Q: What does DFT (PBEsol) give for monoclinic Ba2Mg4Te5S in C2?
A: The energy of mixing from BaMg2S3 and BaMg2Te3 in the Immm structure is 15.68 meV/atom.